## Zn2SnO4 (space group Cmmm)
WC results
calculated bandgap: 0.68 eV

## Rb5AgO2Te (space group P4/mmm), neutral tellurium-on-silver antisite, supercell size: 36 atoms
DD-PBE0 results
calculated HOMO-LUMO gap: 2.254 eV
net μ_spin per cell: 1 Bohr magnetons
largest local spin magnetic moment μ_spin: 0.285 Bohr magnetons

## Hf5AlPb2 (space group I4/mcm)
PET-MAD-S 1.6 (machine-learned potential) results
heat of formation: -0.26 eV per atom

## IrRh6Zn (space group P4/mmm), neutral iridium-on-zinc antisite, supercell size: 32 atoms
OFR2 results
density of electronic states g(E) within roughly 0.4 eV on either side of the Fermi level: 1.092 states/eV per atom

## YCuAs2 (space group I4/mmm), (100) surface, 9.6 Å film
PBEsol results
density of electronic states g(E) within roughly 0.2 eV on either side of the Fermi level: 0.308 states/eV per atom

## Mg2AgGeTe4 (space group I-42m), neutral germanium vacancy, supercell size: 32 atoms
HSE06 results
density of electronic states g(E) within roughly 0.4 eV on either side of the Fermi level: 0.036 states/eV per atom

## BaYMn4P4 (space group P4/mmm)
HSE06 results
density of electronic states g(E) within roughly 0.4 eV on either side of the Fermi level: 0.373 states/eV per atom
spin polarisation of the electronic states near the Fermi level: -19.38 %
largest local spin magnetic moment μ_spin: 3.545 Bohr magnetons

## Sb2AsS2, neutral antimony vacancy (3-fold site) in a sheet, relative to the pure elements, supercell of 30 atoms
HSE06 results
remark: doubtful: it includes the strain energy of another functional's geometry
energy of formation: 2.27 eV

## Mg2RuGa3 (space group R-3m), aluminum replacing gallium, site fraction 1/12
LDA results
density of electronic states g(E) within roughly 0.4 eV on either side of the Fermi level: 0.402 states/eV per atom

## RuCuAl2(110) slab (space group Fm-3m), 6.3 Å thick
HSE06 results
remark: doubtful: it includes the strain energy of another functional's geometry
surface formation energy: 1.54 J/m²

## La2YNi (space group P4mm)
r2SCAN+rVV10 results
V/N: 28.1 Å3/atom

## SrCaSb2O2Se3 (space group Cm)
HSE06 results
median ħω of optical transitions: 3.220 eV

## ScAl5N6 (space group P-4m2), neutral scandium vacancy, supercell size: 48 atoms
PBEsol results
net μ_spin per cell: 1 Bohr magnetons
largest local spin magnetic moment μ_spin: 0.163 Bohr magnetons

## Ba2NiF6 (space group P-3m1), (0001) surface, 9.0 Å film
r²SCAN results
electron affinity χ: 1.00 eV

## ScAgCrWO8 (space group I-4m2)
B3PW91 results
calculated bandgap: 2.13 eV

## LaYAl2(110) slab (space group P4/mmm), 5.2 Å thick
HSE06 results
remark: doubtful: it includes the strain energy of another functional's geometry
surface formation energy: 1.02 J/m²

## CoNiAgAl3 (space group I4/mmm)
HSE06 results
bulk elastic modulus: 136 GPa

## YIrBi (space group P-62m)
PBEsol results
bulk elastic modulus: 119 GPa

## Ba2YS3, (010)-oriented film, thickness: approx. 13 Å, indexing: ordered cell, substitution: Te for outermost S
rev-vdW-DF2 results
density of electronic states g(E) within roughly 0.2 eV on either side of the Fermi level: 0.381 states/eV per atom

## Hf2Ta2NbC5(110) slab (space group I4/mmm), 9.0 Å thick
r²SCAN results
surface formation energy: 1.59 J/m²

## Zr2ZnN (space group P63/mmc), boron replacing nitrogen, 5.56% B doping
r²SCAN results
density of electronic states g(E) within roughly 0.4 eV on either side of the Fermi level: 0.482 states/eV per atom

## SiTe2 (space group P21/c)
HSE06+D3 results
calculated minimum direct energy gap: 2.038 eV

## InAu3Sn (space group Pmmn)
LDA results
remark: doubtful: it includes the strain energy of another functional's geometry
heat of formation: -0.16 eV per atom

## ZnIn2TiO6 (space group R3)
HSE06 results
calculated maximum gap around the Fermi energy: 4.066 eV
calculated HOMO-LUMO gap: 4.066 eV

## NbMoS2Se2 (space group Pm), neutral S vacancy (site 3 of 4), 24-atom cell
BEEF-vdW results
density of electronic states g(E) within roughly 0.4 eV on either side of the Fermi level: 0.532 states/eV per atom

## Ti2Rh5Si (space group Pbam), neutral silicon-on-rhodium antisite (next to 6 Rh, 2 Si and 4 Ti), relative to the pure elements, supercell of 32 atoms
PET-OMAD-S (machine-learned potential) results
energy of formation: 0.39 eV

## MgLa2Ni3Sb4 (space group P-4m2), neutral magnesium-on-antimony antisite (site 3 of 3), supercell size: 30 atoms
r²SCAN results
average outward displacement of the defect's nearest neighbors: -0.080 angstrom
maximum atomic displacement in the host lattice: 0.204 angstrom

## Ti2C (space group P-3m1), neutral Ti interstitial, 27-atom cell, Ti-rich
r²SCAN results
energy of formation: 3.94 eV

## ZnGa2PoTe3 (space group Cm)
PET-MAD-S 1.6 (machine-learned potential) results
V/N: 31.1 Å3/atom

## ordered Hf0.25Ti0.75MoC2 (space group P2/m), neutral carbon vacancy (site 1 of 3), supercell size: 32 atoms
HSE06 results
density of electronic states g(E) within roughly 0.4 eV on either side of the Fermi level: 0.256 states/eV per atom

## V7W2Mo2(001) slab (space group C2/m), 17.1 Å thick
r²SCAN results
average nearest-neighbour interatomic distance: 2.524 angstrom
slab thickness between the outermost nuclei: 15.97 angstrom
min. internuclear distance: 2.300 angstrom

## LaZnC (space group C2/m), Au substituting for Zn, 1 in 8
r²SCAN results
lattice parameter a: 7.775 angstrom
b: 4.038 angstrom
cell parameter along the c axis: 8.031 angstrom
doped-site bond distance d_avg, averaged over the 3 nearest neighbours: 2.551 angstrom
relative variation of the volume per atom: -0.030 %